MACE-MPA-0 (machine-learned potential) gives Al2CS in P3m1, trigonal a C44 of 34.45 GPa, a νH of 0.277, a polycrystalline longitudinal elastic wave velocity vl of 8.335 km s⁻¹, a polycrystalline shear wave velocity of 4.629 km s⁻¹ and a θD from elastic constants of 613.6 K. GFN1-xTB (tight binding) gives SnSi7 in P-4m2, tetragonal a C44 of 44.80 GPa, a νH of 0.295, a calculated Vickers hardness (empirical relation) of 5.831 GPa, a polycrystalline longitudinal elastic wave velocity vl of 6.838 km s⁻¹, a polycrystalline shear wave velocity of 3.687 km s⁻¹ and a θD from elastic constants of 430.6 K.